Compound	Space group	System	Method	Remark	Result
NiCuSe2	P3m1	(0001) in-plane biaxial strain of +1%	LDA	-	electronic density of states near the Fermi level (within about 0.4 eV) 0.583 states/eV per atom
Sc3La4LuSi4	C2/m	+1% [001] uniaxial strain, lateral dimensions fixed	WC	-	electronic density of states near the Fermi level (within about 0.4 eV) 1.100 states/eV per atom
Ti3NbO8	Immm	-1.5% equibiaxial strain in (001), other strain components zero	GGA-PBE	doubtful: the average over energy may be far from the value at the Fermi level itself, and can even change the other way	electronic density of states near the Fermi level (within about 0.4 eV) 0.340 states/eV per atom
PtBi2	Pa-3	on the lattice of PtSb2	GGA-PBE	-	electronic density of states near the Fermi level (within about 0.4 eV) 0.297 states/eV per atom
LuSbAs	C2	uniaxial strain ε = -1.5% along [010]	GGA-PBEsol	-	electronic density of states near the Fermi level (within about 0.4 eV) 0.262 states/eV per atom; energy difference ΔE with respect to the unstrained lattice 2.637 meV atom⁻¹; σ (uniaxial, tension positive) -2.585 GPa
MoNbTi2S8	P3m1	-	r²SCAN	-	electronic density of states near the Fermi level (within about 0.4 eV) 0.331 states/eV per atom
ReTaW2S8	P-6m2	uniaxial strain ε = -1% along [11-20]	r2SCAN+D3(BJ)	-	electronic density of states near the Fermi level (within about 0.4 eV) 0.313 states/eV per atom; electron spin polarization in an energy window around EF 21.38 %; maximum site-projected spin moment 0.473 Bohr magnetons; energy difference ΔE with respect to the unstrained lattice 0.852 meV atom⁻¹; σ (uniaxial, tension positive) -1.482 GPa
Co8NbMo2Ti	P3m1	-	GGA-PBEsol	-	electronic density of states near the Fermi level (within about 0.4 eV) 1.541 states/eV per atom; electron spin polarization in an energy window around EF -1.70 %; maximum site-projected spin moment 0.289 Bohr magnetons
Mo7WN8	P-6m2	uniaxial strain ε = -3% along [1-100]	GGA-PBEsol	doubtful: the average over energy may be far from the value at the Fermi level itself, and can even change the other way	electronic density of states near the Fermi level (within about 0.4 eV) 0.387 states/eV per atom
MgAuP	Pnma	-	GGA-PBEsol	-	electronic density of states near the Fermi level (within about 0.4 eV) 0.163 states/eV per atom
WTa3C4	C2/c	-	LDA	-	electronic density of states near the Fermi level (within about 0.4 eV) 0.322 states/eV per atom
TaNb3O8	C222	-	GGA-PBEsol	-	electronic density of states near the Fermi level (within about 0.4 eV) 0.211 states/eV per atom
MoNb	Pm-3m	-	LDA	-	electronic density of states near the Fermi level (within about 0.4 eV) 0.656 states/eV per atom; energy relative to the Cmmm ordering -38.94 meV atom⁻¹
orthorhombic NiTiSi	Pnma	-	WC	-	electronic density of states near the Fermi level (within about 0.4 eV) 0.530 states/eV per atom
B2NAs	Imm2	-	rVV10	-	electronic density of states near the Fermi level (within about 0.4 eV) 0.124 states/eV per atom
MoGeSi	Pmc21	-	GGA-PBE	-	electronic density of states near the Fermi level (within about 0.4 eV) 0.124 states/eV per atom